Computed values

A H–S defect pair (H(i)–S(O)) in monoclinic hafnium dioxide (charge +3, on the O site with 3 Hf at 2.04 to 2.14 Å, atom: S with 1 O at 1.70 Å and 4 Hf at 2.50 to 3.23 Å, part of the defect) was studied in DFT-r2SCAN, where its Bader charge of S (ground state) equals -0.10 e.